Simulation summary

[DFT (r2SCAN)] Th(AsO₄)Cl [No. 12]: volume = 17 Å³/atom
[rev-vdW-DF2] IrTeI [No. 156]: volume = 27 Å³/atom
[r²SCAN+rVV10] AuNbI₆ [No. 12]: volume = 38 Å³/atom
[r²SCAN+U] MnSbO₃F [No. 9]: volume = 12 Å³/atom
[r²SCAN+rVV10] Be11SiB2C4 [Pmmn]: volume = 7 Å³/atom
[r²SCAN+rVV10] CsYb2Br5 [I4/mcm]: volume = 31 Å³/atom
[r²SCAN+rVV10] Cs2MgI2Br2 [I4/mmm]: volume = 39 Å³/atom
[r²SCAN+U] Ti₂F₅ [No. 15]: volume = 14 Å³/atom